DFT results

substitutional W on an Ga site with added H near the amorphous Al₂O₃/amorphous InGa₃Zn₂O₈ interface (d_int = 0.6 Å (in a-InGa₃Zn₂O₈, from interface #1)) was studied in r²SCAN (remark: one site in one model; includes a wider rearrangement of the stack; the passivant doesn't stay bonded at the defect; an unsure charge correction; not checked against measurements), where its passivation reaction energy (negative if exothermic) exchanging atoms with H2 molecules (Fermi level at mid-gap of amorphous InGa3Zn2O8) equals -3.07 eV.

a Si vacancy with added H near the interface of HfO2/SiO2 on Si0.75Ge0.25(001) strained to Si (distance into Si₀.₇₅Ge₀.₂₅ from interface 1: 3.1 Å (upper (001) face of Si₀.₇₅Ge₀.₂₅, SiO₂ overlayer)) was studied in HISS (remark: one site in one model; the defect moves or rebonds away from this site; an unsure charge correction; not checked against measurements), where its passivation reaction energy (negative if exothermic) exchanging atoms with H2 molecules (Fermi level at mid-gap of Si0.75Ge0.25) equals -0.36 eV.

Within HSE, an N dangling bond (backed by three Ga) with added H near the interface of Al2O3 on GaN(0001) (1.3 Å deep in GaN, interface 2, N-face (000-1) GaN/Al₂O₃) (remark: one site in one model; a lower structure may be missing; not checked against measurements) is found to have a passivation reaction energy (negative if exothermic) exchanging atoms with H2 molecules (Fermi level at mid-gap of GaN) of -2.30 eV.

Within r²SCAN, a regular Si-Si bond with added 2 H near the interface of SiO2 on Si(001) (model 2) (d_int = 1.9 Å (in Si, from interface #1)) (remark: one site in one model; the defect moves or rebonds away from this site; not checked against measurements) is found to have a passivation reaction energy (negative if exothermic) exchanging atoms with H2 molecules (Fermi level at mid-gap of Si) of -0.11 eV.